Simulation summary

Formula, Space group, System, Theory, Remark, Result, lab value
ordered Cd0.75Zn0.25S0.75Se0.25, #6, -, DFT-LDA, -, volume 23.1 Å³/atom, -
cubic CdF2, -, keeping the CaF2 lattice, DFT (PBEsol), -, Poisson's ratio (Hill average) 0.368; longitudinal speed of sound in a polycrystal 4.630 km/s; transverse speed of sound in a polycrystal 2.119 km/s; elastic Debye temperature 300.0 K, "unstrained CdF2 (CaF2 type, Fm-3m): Debye temperature = 317 K (298 K, diffraction, X-ray Debye-Waller factors); unstrained CdF2 (fluorite, Fm-3m): Poisson's ratio = 0.36 (295 K, Hill average of single-crystal constants, ultrasonic pulse), longitudinal speed of sound = 4.829 km/s (295 K, Hill average of single-crystal constants, ultrasonic pulse), transverse speed of sound = 2.26 km/s (295 K, Hill average of single-crystal constants, ultrasonic pulse)"
ordered Sn0.25Si0.75, #6, -, SevenNet-l3i5 (machine-learned potential), -, lowest optical phonon at the zone centre (negative if imaginary) 61.88 cm⁻¹, -
In2SSe2, P-3m1, -, DFT-LDA, -, elastic constant C44 6.06 GPa; Poisson's ratio (Hill average) 0.321, -
K, #166, -, DFT (PBE), doubtful, mean Fermi velocity 7.528 10⁵ m/s, -
ordered W0.5Mo0.5O3, -, "2D sheet, -2% in-plane biaxial strain", r2SCAN meta-GGA, doubtful, electron affinity 8.68 eV, -
BaSrHf2O6, P4/mmm, +3% biaxial strain in the (001) plane, r2SCAN meta-GGA, -, volume 14.8 Å³/atom, -
CaBi2SnO6, R-3, -0.75% biaxial strain in the (0001) plane, DFT (PBE), -, "energy relative to the unstrained cell 1.177 meV/atom; mean in-plane stress, positive in tension -1.465 GPa", -